Calculated properties

MgCuAl2(001) slab [No. 63], slab thickness = 10.6 Å by DFT-PBEsol => density of states within about 0.2 eV of the Fermi level 0.460 states/eV per atom
NaCl-type lanthanum monoselenide(110) slab, slab thickness = 6.3 Å by DFT (LDA) => density of states within about 0.2 eV of the Fermi level 0.600 states/eV per atom
rock-salt zirconium(IV) carbide(001) slab [No. 225], slab thickness = 9.3 Å by DFT-PBE => density of states within about 0.2 eV of the Fermi level 0.180 states/eV per atom
ZrTi2N3(110) slab [No. 139], slab thickness = 6.6 Å by DFT-PBE => density of states within about 0.2 eV of the Fermi level 0.405 states/eV per atom
InGaNAs [No. 156] by DFT (LDA) => density of states within about 0.2 eV of the Fermi level 0.309 states/eV per atom, mean Fermi velocity 3.385 10⁵ m/s
Heusler VMn2Al(110) slab, slab thickness = 4.1 Å by DFT-PBE (remark: doubtful) => density of states within about 0.2 eV of the Fermi level 0.845 states/eV per atom, spin polarisation near the Fermi level -44.10 %, largest spin moment on one atom 2.207 μB
RuIr(110) slab [No. 123], slab thickness = 3.8 Å by DFT-PBE => density of states within about 0.2 eV of the Fermi level 1.770 states/eV per atom
HfZr3 [P-6m2], (11-20) surface, 4.8 Å film by DFT-r2SCAN => density of states within about 0.2 eV of the Fermi level 1.356 states/eV per atom
1T-titanium(IV) selenide [No. 164], sheet, number of layers: 1 by DFT-PBE => density of states within about 0.2 eV of the Fermi level 0.305 states/eV per atom
IrPtAl2(110) slab [No. 123], slab thickness = 8.2 Å by DFT-PBE => density of states within about 0.2 eV of the Fermi level 0.509 states/eV per atom
TiVO4 [Cmmm] by DFT-PBE => density of states within about 0.2 eV of the Fermi level 0.488 states/eV per atom, spin polarisation near the Fermi level 99.64 %, largest spin moment on one atom 0.953 μB
Co2PtSi6(10-10) slab [No. 164], slab thickness = 13.2 Å by PW91 (remark: doubtful) => density of states within about 0.2 eV of the Fermi level 0.386 states/eV per atom
CoCuAl [No. 216] by DFT-PBEsol => density of states within about 0.2 eV of the Fermi level 0.851 states/eV per atom, mean Fermi velocity 3.002 10⁵ m/s, shear modulus (Hill average) 11.28 GPa, Young's modulus (Hill average) 32.94 GPa, elastic constant C11 151.6 GPa, elastic constant C12 134.0 GPa
perovskite YTiO3 [Pnma], (100) surface, 11.4 Å film by DFT-PBEsol => density of states within about 0.2 eV of the Fermi level 0.304 states/eV per atom, spin polarisation near the Fermi level 91.94 %, largest spin moment on one atom 0.799 μB
TiNbN2(001) slab [No. 141], slab thickness = 6.4 Å by DFT-PBEsol => density of states within about 0.2 eV of the Fermi level 0.500 states/eV per atom
Ta2NbIr [No. 225] by optB86b-vdW => density of states within about 0.2 eV of the Fermi level 0.454 states/eV per atom, mean Fermi velocity 3.551 10⁵ m/s
CuScAsCl [R3m] by PBE+D3(BJ) => density of states within about 0.2 eV of the Fermi level 0.899 states/eV per atom, mean Fermi velocity 2.501 10⁵ m/s
δ′-dititanium nitride by DFT-PBE => density of states within about 0.2 eV of the Fermi level 0.436 states/eV per atom
HfWN2(11-20) slab [No. 187], slab thickness = 8.7 Å by DFT-PBEsol => density of states within about 0.2 eV of the Fermi level 0.447 states/eV per atom
Ir2NiSi6 [Immm] by RPBE => density of states within about 0.2 eV of the Fermi level 0.249 states/eV per atom
SrCu2Ga(11-20) slab [No. 166], slab thickness = 8.4 Å by DFT-PBEsol => density of states within about 0.2 eV of the Fermi level 0.675 states/eV per atom
In, (111) film, about 10 Å thick, with Mg for the outermost In by PBE+SOC (remark: doubtful) => density of states within about 0.2 eV of the Fermi level 0.368 states/eV per atom
ReCoSi2 [No. 4] by DFT-PBE => density of states within about 0.2 eV of the Fermi level 0.410 states/eV per atom
half-Heusler NiMnSb [F-43m], (110) surface, 8.3 Å film by DFT-PBEsol => density of states within about 0.2 eV of the Fermi level 0.338 states/eV per atom, largest spin moment on one atom 4.104 μB
PaPt3 [P63/mmc], (0001) surface, 7.5 Å film by DFT-PBEsol => density of states within about 0.2 eV of the Fermi level 0.970 states/eV per atom
TiIrSi2(010) slab [No. 26], slab thickness = 4.6 Å by DFT-PBEsol => density of states within about 0.2 eV of the Fermi level 0.739 states/eV per atom
LiRh [No. 187] by DFT-PBEsol => density of states within about 0.2 eV of the Fermi level 0.764 states/eV per atom, mean Fermi velocity 4.361 10⁵ m/s
hcp palladium(10-10) slab, slab thickness = 14.1 Å by DFT-r2SCAN => density of states within about 0.2 eV of the Fermi level 1.955 states/eV per atom
TiTaSi2 [Immm] by DFT-PBE => density of states within about 0.2 eV of the Fermi level 0.477 states/eV per atom, mean Fermi velocity 5.523 10⁵ m/s
MnP-type platinum monosilicide(001) slab, slab thickness = 12.0 Å by DFT-PBE => density of states within about 0.2 eV of the Fermi level 0.318 states/eV per atom
L11 NiCu(11-20) slab, slab thickness = 4.9 Å by DFT (LDA) (remark: doubtful) => density of states within about 0.2 eV of the Fermi level 1.379 states/eV per atom
CdI2-type rhodium ditelluride(10-10) slab, slab thickness = 10.2 Å by DFT-PBEsol (remark: doubtful) => density of states within about 0.2 eV of the Fermi level 0.474 states/eV per atom